First-principles data

* KV2O3 (Cm): r2SCAN+U E_form -2.16 eV atom⁻¹
* CsCl-type TlI (Pm-3m): HSE06+D3 E_form -0.67 eV atom⁻¹; vs lab value: TlI (Cmcm): formation enthalpy -29.6 kcal/mol (single crystal, 298 K)